DFT results

Within rev-vdW-DF2//r2SCAN+rVV10, the reaction O-InMe2* + OH → O-InMe(OH)* + Me (ligand's substitution by a radical; following O-H* + InMe3 → O-InMe2* + CH4; the grafted In is bonded to one O and one OH of the surface) on hydroxylated In2O3 (bixbyite) (111), 3.4 bridging OH/nm^2 (1.78 nm² cell) (remark: not checked against measurements) is found to have an energy of the separated products relative to the separated reactants, at the best site found of -1.56 eV and a ΔE_rxn from the separated reactants to the adsorbed products, prior to desorption of -1.55 eV.
Within r2SCAN+rVV10//rev-vdW-DF2, the reaction SiH3CH3* → CH3* + SiH3* on Co/Si-terminated CoSi(100) precovered with 3.2 Me-amd per nm² (1.56 nm² cell, Me-amd: N,N'-dimethylacetamidinate) (remark: not checked against measurements; it may split as it lands; the layer has a lower arrangement that the search missed; the slab's lower magnetic state isn't used) is found to have an energy of reaction with all species adsorbed separately of -0.14 eV.
the elementary step *SiHI → *SiI + *H on tetragonal-phase MoSi2(110) with mixed Mo/Si termination was studied in rev-vdW-DF2 (remark: not checked against measurements), where its energy of reaction with all species adsorbed separately equals -0.14 eV.
Within optB88-vdW//rev-vdW-DF2, COOH(a) → CO2(a) + H(a) on Ti5Si3(0001)-Si/Ti (remark: not checked against measurements; the program warned about an electronic state) is found to have an energy of reaction with all species adsorbed separately of -1.66 eV.
Within r2SCAN+rVV10, the reaction O-H* + O-Zr(C5H5)(NMe2)2* → (O)2Zr(C5H5)(NMe2)* + HNMe2 (later ligand exchange; following O-H* + ZrCp(NMe2)3 → O-Zr(C5H5)(NMe2)2* + HNMe2; the grafted Zr is bonded to one O of the surface; one surface proton has also moved) on OH-terminated amorphous Ta2O5 (4.7 OH/nm²) (1.27 nm² cell) (remark: not checked against measurements; one patch of a glass that a learned potential made; the starting surface has a lower form) is found to have an energy change of reaction, final state = separated products of -0.09 eV, a reaction energy to the separated products at the best site found of -0.45 eV, a reaction energy to the adsorbed products, before desorption of -1.03 eV and an energy of desorption of the gaseous product of 0.93 eV.
the reaction HCOOH* → HCOO* + H* on Rh(111) precovered with 9.9 F per nm² (1.01 nm² cell) was studied in RPBE//rev-vdW-DF2 (remark: not checked against measurements), where its energy of reaction with all species adsorbed separately equals 0.80 eV.
Within PBE0-D3(BJ) on r2SCAN+rVV10 geometries, the reaction Si-O + NH3 → Si-NH2 + H-O of one molecule with one Si-O bond in a-Hf2Si2O5N2 (at one 1.6 Å bond picked as typical, with the attacked Si bonded to 2 O and 2 N, and the leaving O to 1 Si and 2 Hf at angles of 94° and 154° to the bond) (remark: the same calculation in r2SCAN+rVV10 missed its lab check on reaction energies; a learned potential made the glass; other bonds change too; the search is unsure in glasses with a metal) is found to have an energy of reaction from the separated gas molecule and glass, negative when energetically favored of 0.73 eV.
The reaction Zr-O + NH3 → Zr-NH2 + H-O of one molecule with one Zr-O bond in amorphous ZrSiO4 (at one 2.19 Å bond picked as typical, with the attacked Zr bonded to 7 O, and the leaving O to 1 Si and 2 Zr at angles of 102° and 105° to the bond) was studied in r2SCAN on r2SCAN+rVV10 geometries (remark: the same calculation in r2SCAN+rVV10 missed its lab check on reaction energies; a learned potential made the glass; other bonds change too; the search is unsure in glasses with a metal; includes a lasting rearrangement of the glass), where its energy of reaction from the separated gas molecule and glass, negative when energetically favored equals 0.84 eV.